Computed values

formula  space group  case  method  remark  result
Hf₂Zr₂C₃  C2/c  -  r²SCAN  -  density 9.33 g/cm³; energy above competing phases 1 meV/atom; cohesive energy 7.69 eV/atom; states at Fermi level 0.26 per eV per atom
Ca₃Zr₂O₇  Cmcm  (100) surface  r²SCAN  perhaps lowered by a distortion  surface energy 1.16 J/m2
CaTi₂SnO₆  I4mm  -  r²SCAN  -  formation energy -2.92 eV/atom
BaBi₂  P2₁/m  (102̄) surface  r²SCAN  -  adsorption energy of H by r2SCAN 0.25 eV
Ni2Al  P-3m1  (11-20) surface, no spin  r²SCAN  -  work function 4.91 eV
Li2CuP  P63/mmc  -  r2SCAN+rVV10  -  calculated band gap 0.00 eV
YHf₂N₃  P3̄m1  -  r²SCAN  -  formation energy -1.96 eV/atom
cubic indium monophosphide  F4̄3m  Li_{In}  a hydrogen-like model (on r2SCAN's band mass)  a hydrogen-like estimate  defect's acceptor level, above the valence-band top 0.04 eV; defect's deepest level, from the nearer band edge 0.18 eV
Mg5ZnO6  C2/m  (10-1) surface  r²SCAN  -  ionization energy 5.04 eV
Ag₄TeSe₂  P1  -  r2SCAN+rVV10  -  net magnetic moment 0.00 μB/atom
β-gallium sesquiselenide  -  -  an optimally tuned hybrid (PBE-based)  -  tuned share of exact exchange at short range 32.7 %; spread of the Wannier function that it's tuned on 2.47 Å²
Li₂CdSnS₄  Pmn2₁  -  r2SCAN+rVV10, averaged at 300 K  -  mean hole mass 1.69 mₑ
Zr₁₅VSi₁₆  Cm  -  GGA-PBEsol  -  bulk modulus 153 GPa
2H β-gallium monoselenide  -  -  optB86b-vdW  -  net magnetic moment 0.00 μB/atom
Ag₈Os(BC₂N₂)(BC₄N₄)₇(CN)N  P1  -  r²SCAN  -  volume 18.3 Å³/atom
VBO₄  I4̄  -  a fit to the RPA's screening (on r2SCAN's bands)  -  inverse range of the screening 1.25 Å⁻¹